Simulation summary

compound & case & functional & remark & result \\
\hline
amorphous SiO2 with 4.1 OH/nm² & MoO2Cl2 adsorbed on a full inhibitor layer of pinacolborane (bound by HBpin + H* → BC6H12O2* + H2; 2.8 per nm²), cell footprint 1.45 nm², gas pressure set to 10 Pa & transition-state theory on r²SCAN+rVV10 & not checked against measurements; one patch of a glass that a learned potential made; the reference layer relaxed to a lower form; the slab has a lower form; with estimated vibrations & log10 θ_mol,eq (fractional, non-reactive) at 400 °C -9.9 \\
bare (0001) face of ruthenium & bis(ethylcyclopentadienyl)ruthenium adsorbed on a full inhibitor layer of ethanol (bound by EtOH → C2H5O* + ½ H2; 5.7 per nm²), less one molecule per cell,, cell footprint 1.57 nm², gas pressure set to 10 Pa & transition-state theory on rev-vdW-DF2//r²SCAN+rVV10 & not checked against measurements; with estimated vibrations & log10 θ_mol,eq (fractional, non-reactive) at 250 °C -9.4 \\
a-Si3N4 surface bearing 4.3 NH2 groups and 4.3 NH groups per nm² & bis(ethylcyclopentadienyl)ruthenium adsorbed on a full inhibitor layer of butanal (bound by butanal → C4H8O*; 0.9 per nm²), cell footprint 1.16 nm², gas pressure set to 10 Pa & transition-state theory on optB88-vdW//r²SCAN+rVV10 & not checked against measurements; one patch of a glass that a learned potential made; the slab has a lower form; with estimated vibrations & log10 θ_mol,eq (fractional, non-reactive) at 250 °C -2.8 \\
bare W(110) & MoOCl4 adsorbed on a full inhibitor layer of butanethiol (bound by BuSH → C4H9* + S* + ½ H2; 2.7 per nm²), less one molecule per cell,, 1.48 nm² cell, gas at 10 Pa & transition-state theory on r²SCAN+rVV10 & not checked against measurements; with estimated vibrations & log10 θ_mol,eq (fractional, non-reactive) at 400 °C 0.0 \\